amorphous 4:1:1 indium-gallium-zinc oxide, O atom (neighbours Ga at 1.86 Å (which has 4 O), In at 2.06 Å (6 O), In at 2.17 Å (6 O); 3.73 Å from the defect) at an O vacancy with one H 4.1 Å away (charge -1; as H on metal; the missing O was bonded to 3 In and 1 Ga; the metals nearest to the vacant site are In at 1.6 Å, In at 1.7 Å, In at 2.5 Å, In at 3.3 Å and In at 3.4 Å) by HSE06 on r2SCAN geometries (remark: such values missed their lab check; a learned potential made the glass; it may ionize in a larger cell; metals trap two of the electrons, and in HSE06 such forms are almost never as stable as charge +1) -> ¹⁷O quadrupolar coupling constant C_Q 4.71 MHz, η (EFG) 0.35
amorphous 1:2:1 indium-gallium-zinc oxide, O atom (bonded to 1 In, 1 Ga and 1 Zn; 2.20 Å from the defect) at interstitial H (charge +1; as a hydroxyl; nearest metals Ga at 2.5 Å, Ga at 2.5 Å, Zn at 2.9 Å, In at 3.0 Å and In at 4.0 Å) by r²SCAN (remark: such values missed their lab check; a learned potential made the glass; includes a lasting rearrangement of the glass) -> ¹⁷O quadrupolar coupling constant C_Q 4.53 MHz, η (EFG) 0.29
amorphous GaZnO_x (Ga/Zn = 1/1), O atom (bonded to 2 Ga and 1 Zn; 2.53 Å from the defect) at an O vacancy holding one H (charge +1; as H on metal; the missing O was bonded to 1 Ga and 2 Zn; nearest metals Zn at 2.0 Å, Ga at 2.1 Å, Zn at 2.3 Å, Ga at 2.9 Å and Ga at 3.2 Å) by HSE06 on r2SCAN geometries (remark: such values missed their lab check; a learned potential made the glass) -> ¹⁷O quadrupolar coupling constant C_Q 5.84 MHz
amorphous InGaO_x (In/Ga = 1/1), O atom (bonded to 2 In and 1 Ga; 3.89 Å from the defect) at two interstitial H from a split H2 (charge 0; as one H on metal and a hydroxyl; the metals nearest to either H are In at 1.8 Å, Ga at 2.3 Å, In at 2.7 Å, In at 2.7 Å and In at 2.8 Å) by r²SCAN (remark: such values missed their lab check; a learned potential made the glass) -> ¹⁷O quadrupolar coupling constant C_Q 4.47 MHz, η (EFG) 0.75
amorphous In-Ga-Zn oxide (In:Ga:Zn = 2:3:1), O atom (bonded to 3 Ga; 3.64 Å from the defect) at interstitial H (charge -1; as a hydroxyl; nearest metals Zn at 2.3 Å, Zn at 2.4 Å, In at 2.6 Å, Ga at 2.6 Å and Ga at 2.7 Å) by HSE06 on r2SCAN geometries (remark: such values missed their lab check; a learned potential made the glass; metals trap two of the electrons, and in HSE06 such forms are almost never as stable as charge +1; includes a lasting rearrangement of the glass) -> ¹⁷O quadrupolar coupling constant C_Q 5.21 MHz
amorphous 3:1:1 indium-gallium-zinc oxide, O atom (bonded to 1 In, 1 Ga and 1 Zn; 3.37 Å from the defect) at interstitial H (charge -1; as a hydroxyl; nearest metals Zn at 2.3 Å, In at 2.4 Å, In at 2.5 Å, In at 3.0 Å and In at 3.2 Å) by LAK on r2SCAN geometries (remark: such values missed their lab check; a learned potential made the glass; it may ionize in a larger cell; metals trap two of the electrons, and in HSE06 such forms are almost never as stable as charge +1) -> ¹⁷O quadrupolar coupling constant C_Q 5.38 MHz
amorphous 1:1:2 indium-gallium-zinc oxide, O atom (bonded to 1 Ga and 2 Zn; 3.03 Å from the defect) at an O vacancy holding one H (charge +1; as H on metal; the missing O was bonded to 1 In, 1 Ga and 2 Zn; nearest metals Ga at 1.8 Å, Zn at 2.2 Å, In at 2.5 Å, Zn at 2.9 Å and Ga at 3.2 Å) by HSE06 on r2SCAN geometries (remark: such values missed their lab check; a learned potential made the glass) -> ¹⁷O quadrupolar coupling constant C_Q 4.60 MHz
amorphous InZnO_x (In/Zn = 1/1), O atom (neighbours Zn at 1.98 Å (which has 4 O), Zn at 1.98 Å (3 O), Zn at 2.08 Å (6 O), In at 2.23 Å (6 O); 2.5 Å from the defect) at an O vacancy holding one H (charge -1; as H on metal; the missing O was bonded to 1 In and 3 Zn; nearest metals Zn at 2.2 Å, Zn at 2.2 Å, Zn at 2.2 Å, In at 2.3 Å and Zn at 2.7 Å) by HSE06 on r2SCAN geometries (remark: such values missed their lab check; a learned potential made the glass; it may ionize in a larger cell; metals trap two of the electrons, and in HSE06 such forms are almost never as stable as charge +1) -> ¹⁷O quadrupolar coupling constant C_Q 2.94 MHz, η (EFG) 0.80
amorphous GaZnO_x (Ga/Zn = 2/1), O atom (neighbours Ga at 1.85 Å (which has 4 O), Ga at 1.87 Å (5 O), Zn at 1.98 Å (4 O); 3.85 Å from the defect) at interstitial H (charge -1; as H on metal; nearest metals Ga at 1.6 Å, Ga at 2.0 Å, Ga at 2.5 Å, Ga at 3.1 Å and Zn at 3.4 Å) by LAK on r2SCAN geometries (remark: such values missed their lab check; a learned potential made the glass; usually not the lowest form at this charge) -> ¹⁷O quadrupolar coupling constant C_Q 2.53 MHz, η (EFG) 0.81
amorphous 1:4:1 indium-gallium-zinc oxide, O atom (bonded to 3 Ga; 1.65 Å from the defect) at an O vacancy (charge +2; the missing O was bonded to 2 Ga and 1 Zn; nearest metals Ga at 1.6 Å, Ga at 2.4 Å, Zn at 2.7 Å, Ga at 3.0 Å and Ga at 3.5 Å) by HSE06 on r2SCAN geometries (remark: such values missed their lab check; a learned potential made the glass; includes a lasting rearrangement of the glass) -> ¹⁷O quadrupolar coupling constant C_Q 6.53 MHz
amorphous GaZnO_x (Ga/Zn = 5/1), O atom (bonded to 3 Ga; 3.35 Å from the defect) at an O vacancy (charge 0; the missing O was bonded to 3 Ga; nearest metals Ga at 1.5 Å, Ga at 1.7 Å, Ga at 2.4 Å, Ga at 3.1 Å and Ga at 3.4 Å) by HSE06 on r2SCAN geometries (remark: such values missed their lab check; a learned potential made the glass) -> ¹⁷O quadrupolar coupling constant C_Q 5.98 MHz
amorphous GaZnO_x (Ga/Zn = 1/2), O atom (bonded to 2 Ga and 1 Zn; 3.15 Å from the defect) at an O vacancy (charge 0; the missing O was bonded to 1 Ga and 2 Zn; nearest metals Zn at 1.3 Å, Ga at 1.6 Å, Zn at 1.7 Å, Zn at 3.4 Å and Ga at 3.5 Å) by r²SCAN (remark: such values missed their lab check; a learned potential made the glass) -> ¹⁷O quadrupolar coupling constant C_Q 4.67 MHz, η (EFG) 0.52
amorphous In-Ga-Zn oxide (In:Ga:Zn = 3:2:1), O atom (bonded to 3 In and 1 Zn; 3.17 Å from the defect) at an O vacancy (charge +2; the missing O was bonded to 2 In and 1 Ga; nearest metals Ga at 2.1 Å, In at 2.4 Å, In at 2.4 Å, In at 3.5 Å and Ga at 3.7 Å) by LAK on r2SCAN geometries (remark: such values missed their lab check; a learned potential made the glass) -> ¹⁷O quadrupolar coupling constant C_Q -3.35 MHz
amorphous InZnO_x (In/Zn = 1/2), O atom (bonded to 1 In and 3 Zn at 2.01 to 2.21 Å), pristine, quenched model 4 by r²SCAN (remark: such values missed their lab check; a learned potential made the glass; the sign means little, as η is near 1) -> ¹⁷O quadrupolar coupling constant C_Q -2.80 MHz, η (EFG) 0.99
amorphous InGaO_x (In/Ga = 1/5), O atom (bonded to 3 Ga; 3.26 Å from the defect) at interstitial H (charge +1; as a hydroxyl; nearest metals Ga at 2.3 Å, Ga at 2.6 Å, Ga at 2.8 Å, Ga at 2.8 Å and Ga at 2.8 Å) by r²SCAN (remark: such values missed their lab check; a learned potential made the glass) -> ¹⁷O quadrupolar coupling constant C_Q 5.98 MHz, η (EFG) 0.05
amorphous In-Ga-Zn oxide (In:Ga:Zn = 1:3:6), O atom (bonded to 2 Ga and 1 Zn at 1.81 to 1.98 Å), defect-free, quenched sample 8 by HSE06 on r2SCAN geometries (remark: such values missed their lab check; a learned potential made the glass) -> ¹⁷O quadrupolar coupling constant C_Q 5.14 MHz